Simulation summary

Formula	Space group	Method	Result
Ge2Ni2Sm	#139	r²SCAN	reflectance trough wavelength 580 nm; minimum reflectance of the dip 36 %
tetragonal Y<sub>3</sub>ScZn<sub>2</sub>	P4/mmm	r²SCAN	mean atomic spin moment of scandium including its induced spin density 2.28 μ_B
V3S4	C2/m	r²SCAN	reflectance at a wavelength of 450 nm 31 %; reflectance at a wavelength of 550 nm 31 %; reflectance at a wavelength of 633 nm 35 %; reflectance at a wavelength of 650 nm 35 %
tetragonal CsSnF<sub>5</sub>	P4/mmm	HSE06	calculated minimum vertical gap between the valence and conduction bands 7.08 eV; calculated E<sub>gap</sub> with SO coupling 7.08 eV; calculated smallest direct gap including spin–orbit coupling (SOC) 7.08 eV
orthorhombic NiPd<sub>6</sub>Au<sub>5</sub>	Immm	r²SCAN	magnitude of the Ni spin magnetic moment with spin-orbit coupling 1.25 μ_B; total spin magnetization with SOC 1.82 μB per formula unit
ScNpBr6	C2/m	r²SCAN+rVV10 shifted to the HSE06 gap	refractive index for 589 nm light polarised parallel to the b-axis 1.94; refractive index (589 nm, 28° from c) 2.07; n(589 nm) at 45° from the a axis 2.13
YbAl2As2O7	R32	r²SCAN	density-of-states mass of conduction electrons 5.0 m0; CB effective density of states at 300 K 2.8e+20 per cm³; energy separation between the two lowest conduction bands 0.81 eV; energy separation between the two highest valence bands 0.01 eV
monoclinic Sc<sub>4</sub>Ni<sub>2</sub>AlGe<sub>4</sub>	C2/m	r²SCAN	⟨V<sub>Bader</sub>⟩(Sc) 11.4 Å^3; ⟨V<sub>Bader</sub>⟩(Ni) 14.5 Å^3; ⟨V<sub>Bader</sub>⟩(Al) 16.8 Å^3; ⟨V<sub>Bader</sub>⟩(Ge) 23.1 Å^3
orthorhombic V<sub>2</sub>C	-	r²SCAN	unscreened plasma frequency 2.50 eV; r.m.s. Fermi speed 2.37 ×10⁵ m/s; product of resistivity and mean free path 19.8 ×10⁻¹⁶ Ω m²; lowest plasma frequency ω<sub>p</sub> 2.06 eV; maximum plasma frequency 2.75 eV; product of resistivity and electron mean free path along the most favourable axis 17.1 ×10⁻¹⁶ Ω m²
monoclinic TlS<sub>2</sub>IO<sub>8</sub>	C2/m	r²SCAN	hull distance 15 meV per atom; crystal binding energy relative to isolated atoms 3.74 eV/atom; ρ 4.09 g/cm³; formation energy E<sub>f</sub> calculated with spin–orbit coupling (SOC) -1.058 eV/atom
tetragonal Li<sub>2</sub>AgAsSe<sub>4</sub>	I-4	r²SCAN+rVV10	barycentre of the filled part of the Se 4p band referenced to the valence band edge E<sub>v</sub> -2.13 eV
orthorhombic WCoB	Pnma	r²SCAN	imaginary part of the interband dielectric function at 3 eV 20; imaginary part of the interband dielectric function at 5 eV 12
BaYMnSe4	P-1	r²SCAN+rVV10	calculated minimum vertical gap between the valence and conduction bands 0.69 eV
Na2UGeO6	P42/m	r²SCAN	hull distance 0.0 meV per atom; crystal binding energy relative to isolated atoms 5.40 eV/atom; ρ 5.37 g/cm³; formation energy E<sub>f</sub> calculated with spin–orbit coupling (SOC) -2.560 eV/atom
C14H8N2O6U	P-1	r²SCAN+rVV10	E<sub>form</sub> -0.5 eV/atom
cubic UB<sub>12</sub>	Fm-3m	r²SCAN	g(E<sub>F</sub>) 0.24 per eV per atom